## NbSn2 (Fddd), at 3 GPa
DFT-r2SCAN results
density of states within about 0.4 eV of the Fermi energy: 0.484 states/eV per atom